Crystal & Symmetry & Case & Method & Computed minimum direct energy gap [eV] \\
\hline
Bi5Sb3Se12 & Pm & +3.6% shear strain between [100] and [010] & HSE06@PBE & 1.475 \\